DFT results

Crystal	Space group	System	Method	Remark	V/N [A^3/atom]
Nb2TaN3	C2/m	pressure: 7.5 GPa	revPBE	-	11
SnSi5C2Ge4	Cm	-	GFN1-xTB (tight binding)	-	19
TiCuAl2	Imm2	-	DFT-PBE	-	15
Ga4N3As	P3m1	-1.5% uniaxial strain along [1-100]	GFN1-xTB (tight binding)	-	16
In3Sb3SeTe8	Cm	-	PET-OMat-S+D3(BJ) (machine-learned potential)	-	30
TiSSe	P-3m1	-	PBE+D3(BJ)	-	20
AlInPSb	Pmm2	-	DFT-r2SCAN	-	27
TlCsF3	Fm-3m	-1.6% biaxial strain parallel to (110)	PET-OMAD-S (machine-learned potential)	-	21
Sn4S7Se	Cm	+2% [001] uniaxial strain	PET-OMat-S+D3(BJ) (machine-learned potential)	-	23
AlBiO3	R-3	-	DFT-PBEsol	doubtful	14
CaHfH6	R-3m	-	DFT-PBE	-	8
CuCa2SbO4	P4/mmm	pressure: 15 GPa	DFT-PBE	-	12